crystal, space group, case, functional, longitudinal elastic wave velocity vl [km/s]
InSe2Tl, "R3m, rhombohedral", "temperature: 600, carriers: electrons, doping: 19", derived from strained cells' stresses (r2SCAN+rVV10), 3.2
ScSe2Tl, "R-3m, rhombohedral", "temperature: 600, bands: hse06, carriers: electrons, doping: 19", derived from strained cells' stresses (r2SCAN+rVV10), 3.7
AgNa2Sb, "Cmcm, orthorhombic", -, derived from strained cells' stresses (r2SCAN+rVV10), 3.4